Crystal	Space group	Method	Result
BC3U4	C2/m, No. 12	r2SCAN	min(E_non-FM) − EFM -29 meV per magnetic atom
Rb6CdO4	P63mc	r²SCAN+rVV10	bulk modulus B0 37 GPa